Calculated properties

compound	space group	functional	directional harmonic mean hole mass ⟨1/mh*⟩⁻¹ [m_0]
demicheleite-(Cl) (bismuth sulfochloride)	Pnma, No. 62	DFT-LDA	0.778